* ScOs2Si2 [Pbcm]: r2SCAN E_f -0.69 eV per atom
* Ni4Be3B [#229]: r2SCAN E_f -0.35 eV per atom
* Sc2FeBeSi [C2/m]: r2SCAN E_f -0.40 eV per atom
* LiV2H4 [C2/m]: r2SCAN E_f -0.25 eV per atom
* RbTaSe3 [#36]: r²SCAN+rVV10 E_f -1.13 eV per atom
* La4Mn2P2O5 [#115]: r2SCAN E_f -2.74 eV per atom
* CaMnF5 [#71]: r²SCAN+U E_f -3.38 eV per atom
* KGaSn2Se6 [#1]: r²SCAN+rVV10 E_f -0.69 eV per atom
* KSc(SO4)2 [#5]: PBE0 E_f -2.05 eV per atom
* YbSi2 [#191]: r2SCAN E_f -0.53 eV per atom
* NaB2F7 [P21]: PBE E_f -2.90 eV per atom
* CoO [#194]: r²SCAN+U E_f -1.13 eV per atom; vs expt.: CoO (Fm-3m): formation enthalpy -237.9 kJ/mol
* Ba3BiGaO3 [P63/m]: r2SCAN E_f -2.15 eV per atom
* RbOH·2H2O [#99]: r²SCAN+rVV10 E_f -1.26 eV per atom; vs expt.: RbOH(H2O)2 (phase not stated): formation enthalpy -251.73 kcal/mol (single crystal, 298 K)
* BaZn2(PO4)2 [#150]: LDA E_f -2.58 eV per atom
* LiFeVO4F [#2]: r²SCAN+U E_f -2.33 eV per atom
* CaAl2Se4 [Fd-3m]: r2SCAN E_f -1.20 eV per atom
* Pt5C2O2Cl10 [#1]: r²SCAN+D4 E_f -0.58 eV per atom
* Hf(TeO3)2 [#147]: PBE E_f -1.77 eV per atom
* Sn5GeAs4 [#156]: r2SCAN E_f -0.02 eV per atom
* Hf3BN [#11]: PBEsol E_f -1.14 eV per atom
* Mg5CdBi4 [#160]: r2SCAN E_f -0.25 eV per atom
* MgGaSe2Br [#164]: r²SCAN+rVV10 E_f -1.15 eV per atom
* RbPdCrF6 [#38]: r²SCAN+U E_f -2.50 eV per atom
* BaPt2Sb2 [#12]: r2SCAN E_f -0.90 eV per atom
* LiMnVO4 [#24]: r²SCAN+U E_f -2.35 eV per atom
* Li2TiSiO5 [#2]: r2SCAN E_f -2.90 eV per atom
* LuAuGe [#216], non-spin-polarized: r2SCAN E_f -0.78 eV per atom
* RbCl3 [#123]: r²SCAN+rVV10 E_f -1.20 eV per atom
* GdPdIn [#189]: r2SCAN E_f -0.86 eV per atom
* Ir3Sn [#139]: r2SCAN E_f 0.01 eV per atom
* LaPdH3 [#187]: r2SCAN E_f -0.51 eV per atom